Simulation summary

## Ca6AgAu3 (P21/m, No. 11)
r2SCAN results
field gradient Vzz (Ag): 2.99 ×10²¹ V/m²
field gradient's asymmetry (Ag): 0.56